First-principles data

amorphous In-Ga-Zn oxide (In:Ga:Zn = 2:3:1), nearest metal to an H on metal at an O vacancy holding two H (charge 0) by r2SCAN meta-GGA (remark: such values missed their lab check, which had only other elements; a learned potential made the glass; some sites include a lasting rearrangement of the glass) -> ¹¹⁵In C_Q magnitude (mean of 5 In sites) 236 MHz, lower end of the range of ¹¹⁵In C_Q magnitudes at 5 indium sites 136 MHz, maximum magnitude of the ¹¹⁵In quadrupolar coupling constant C_Q over 5 In sites 309 MHz, 1σ dispersion in the magnitude of C_Q (e²qQ/h) for ¹¹⁵In over 5 indium sites 66 MHz
amorphous InGaZnO4 (cooled at 3 K/ps), metal with a share of the trapped electrons at an O vacancy (charge 0) by LAK on r2SCAN geometries (remark: such values missed their lab check, which had only other elements; a learned potential made the glass; some sites may ionize in a larger cell; some sites include a lasting rearrangement of the glass) -> absolute value of C_Q(¹¹⁵In), averaged over the 9 sites with 5-fold oxygen coordination 221 MHz